formula	symmetry	system	method	result
AgCu₂GaS₄	Fmm2	-	PBEsol+DMFT	largest lasting moment of a d shell in the paramagnet 0.024 μB; largest instantaneous moment of a d shell 0.456 μB; mass enhancement of the quasiparticles 1.013
MnCoP₆	C2/m	neutral Co on the Mn site (Co(Mn)), 32-atom cell	PBEsol+DMFT	largest lasting moment of a d shell in the paramagnet 2.122 μB; largest instantaneous moment of a d shell 2.562 μB
τ-MnAl	P4/mmm	Cd substituting for Al, 1 in 16	PBEsol+DMFT	largest lasting moment of a d shell in the paramagnet 2.693 μB; largest instantaneous moment of a d shell 3.054 μB
AgCrTiS₄	P2/m	-	PBEsol+DMFT	largest lasting moment of a d shell in the paramagnet 2.942 μB; largest instantaneous moment of a d shell 3.200 μB
MnAl₂Ge	Cmcm	(0 0 1) facet, 11.8 Å film	PBEsol+DMFT	largest lasting moment of a d shell in the paramagnet 0.728 μB; largest instantaneous moment of a d shell 2.042 μB; mass enhancement of the quasiparticles 1.927
Ir3NiB3	R-3	Se substituting for B, 16.7% Se	PBEsol+DMFT	largest lasting moment of a d shell in the paramagnet 0.077 μB; largest instantaneous moment of a d shell 1.051 μB
LaRuIrB₂	I4̄m2	-	PBEsol+DMFT	largest lasting moment of a d shell in the paramagnet 0.033 μB; largest instantaneous moment of a d shell 1.481 μB
juangodoyite Na₂CuC₂O₆	-	Ag substituting for Na (Ag(Na)), 1 in 8	PBEsol+DMFT	largest lasting moment of a d shell in the paramagnet 0.840 μB; largest instantaneous moment of a d shell 0.931 μB